Compound, Symmetry, Case, Theory, HSE06 conduction band offset relative to InP [eV], HSE06 valence band offset (hole barrier) from InP [eV], "HSE06 min(CBO, VBO) vs. InP [eV]"
ScInF₆(001), P2/c, against: InP, "band alignment (HSE06, as a correction to r2SCAN)", -0.21, 6.74, -0.21
LiSbClF₅(101), P1, against: InP, "band alignment (HSE06, as a correction to r2SCAN+rVV10)", -0.77, 4.62, -0.77
GeClF3, R3m, "(11-20) surface, against: InP", "band alignment (HSE06, as a correction to r2SCAN+rVV10)", 0.80, 4.11, 0.80
AsClF₄(110), Imm2, against: InP, "band alignment (HSE06, as a correction to r2SCAN+rVV10)", -0.33, 4.60, -0.33
ordered LaGa₀.₅Al₀.₅O₃(112̄0), R3̄, against: InP, "band alignment (HSE06, as a correction to r2SCAN)", 2.51, 1.89, 1.89
NaLiTiF₆(112̄2), P312, against: InP, "band alignment (HSE06, as a correction to r2SCAN+rVV10)", -0.05, 5.90, -0.05